Simulation summary

compound & symmetry & system & theory & near-Fermi-level density of states (DOS, window half-width ≈ 0.4 eV) [states/eV per atom] \\
\hline
tetragonal RhNi$_{3}$Al$_{4}$ & P4/mmm & - & r2SCAN & 0.457 \\
V2MoIr & Fm-3m & Pt substituting for Ir, 1 in 8 & OFR2 & 1.171 \\